Simulation summary

anatase TiO$_{2}$ supercell of 8 formula units with 2 Al and 1 Mo substituting for Ti, most stable of the configurations considered, cell and ions relaxed without stress, Cm (No. 8), a ≤ b along the ideal anatase axes
functional: PBEsol on r2SCAN+rVV10 geometries
remark: not checked against measurements
average molybdenum Born charge along a: 6.58 e
mean Born effective charge Z*$_{bb}$ of Mo: 6.73 e
average Born effective charge of Mo along the c axis: 7.20 e
average oxygen Born charge along a: -2.83 e
mean Born effective charge Z*$_{bb}$ of O: -2.83 e
average Born effective charge of O along the c axis: -2.55 e

anatase TiO$_{2}$ supercell of 8 formula units with 2 Sc and 1 Mo substituting for Ti, most stable of the configurations considered, cell and ions relaxed without stress, Cm (No. 8), a ≤ b along the ideal anatase axes
functional: PBEsol on r2SCAN+rVV10 geometries
remark: not checked against measurements
average molybdenum Born charge along a: 6.95 e
mean Born effective charge Z*$_{bb}$ of Mo: 7.26 e
average Born effective charge of Mo along the c axis: 7.14 e
average oxygen Born charge along a: -3.06 e
mean Born effective charge Z*$_{bb}$ of O: -2.99 e
average Born effective charge of O along the c axis: -2.67 e

anatase TiO2 with 2 Sc for Ti and 1 Mo for Ti in 16 formula units, lowest arrangement found, stress-free, space group P-4m2, the ideal anatase cell's axes a ≤ b
functional: PBEsol on r2SCAN+rVV10 geometries
remark: not checked against measurements
average molybdenum Born charge along a: 6.74 e
mean Born effective charge Z*$_{bb}$ of Mo: 6.74 e
average Born effective charge of Mo along the c axis: 7.10 e
average oxygen Born charge along a: -3.14 e
mean Born effective charge Z*$_{bb}$ of O: -3.14 e
average Born effective charge of O along the c axis: -2.73 e